Simulation summary

formula; symmetry; system; functional; remark; electron effective mass [m_e]; experimental value
C4H6N2O4; P-1; at 3 GPa; HSE06+D3(BJ); -; 3.53; -
alpha-lead monoxide; P4/nmm, tetragonal; +6.75% [100]/[001] shear strain; HISS; -; 0.34; -
SiC2O4; C2/c, monoclinic; -; DFT-LDA; doubtful; 3.04; -
rutile stannic oxide; P4_2/mnm, tetragonal; -; HSE06 hybrid DFT; -; 0.23; electron mass 0.3 m_e (density-of-states)
BiSbSe3; Cc, monoclinic; -; revTPSS; doubtful; 0.19; -
Bi2Si3O9; P6_3/m, hexagonal; -; r2SCAN meta-GGA; -; 0.85; -
arsenic monoselenide; P2_1/c, monoclinic; +2% axial strain in the [010] direction; r²SCAN+D3(BJ); -; 0.61; -
CdZrN2; P3m1; -; vdW-DF3-opt1; -; 0.25; -
HfPtSSe3; Cm, monoclinic; -; rev-vdW-DF2; -; 0.47; -
C4H6S2; Fdd2, orthorhombic; -; rVV10; -; 1.10; -
α-elemental boron; R-3m, rhombohedral; +1.6% (11-20) biaxial strain; DFT (PBEsol); -; 0.63; unstrained B (β-rhombohedral, R-3m): electron mass 4.5 m_e
SnBi4S7; Cm, monoclinic; -; r2SCAN meta-GGA; -; 0.28; -
Ca2NbN3; C2/c, monoclinic; -2% (010) biaxial strain; r2SCAN meta-GGA; -; 0.95; -
C4Br4S3; P-1, triclinic; (010) plane strained biaxially by +1.5%, remaining dimensions unchanged; DFT-LDA; -; 1.79; -
BaSrZrTiO6; F-43m, cubic; +1.5% axial strain in the [001] direction; r2SCAN meta-GGA; -; 0.66; -
Rb2PbSe2; Ibam, orthorhombic; -; HSE06 hybrid DFT; -; 1.14; -
double perovskite Ba2YSbO6; Fm-3m, cubic; +4.5% [110]/[001] shear strain; HSE06 hybrid DFT; -; 0.39; -
CdI2-type hafnium disulphide; -; -2% axial strain in the [0001] direction; rev-vdW-DF2; -; 0.57; -
K4LiCuAsP; Cm, monoclinic; -; r2SCAN meta-GGA; -; 0.29; -
Na2PbI4; Imma, orthorhombic; -; BEEF-vdW; -; 0.22; -
aluminium monosulfide; Pnnm, orthorhombic; -; DFT-LDA; -; 0.94; -
Cu3AgTiTe4; I222, orthorhombic; -; GLLB-SC; -; 0.77; -
SbGa3Se4Te2; Cm, monoclinic; +1.6% axial strain in the [100] direction; DFT (PBEsol); -; 0.46; -
tellurium(IV) iodide; I4_1/amd, tetragonal; +1.5% axial strain in the [001] direction; rev-vdW-DF2; -; 1.06; -